r2SCAN+D3(BJ)-ATM predicts that Mg2SiO4 (space group Fddd, orthorhombic) has a calculated band gap of 5.01 eV. Measurements on Mg2SiO4 (forsterite, Pnma) find a band gap of 8.8 eV (298 K, approximate value).

r2SCAN+rVV10 predicts that BeZn2O3 (space group Imm2) has an E_f of -2.06 eV atom⁻¹.

LDA predicts that ZrPt2Zn (space group Fm-3m) has a density of states N(E) averaged over approximately EF ± 0.2 eV of 0.490 states/eV per atom and a mean Fermi velocity ⟨vF⟩ of 6.784 10⁵ m/s.

PBEsol predicts that Ca3In2As4 (space group C2/m, monoclinic) has an elastic Debye temperature θD of 246.3 K.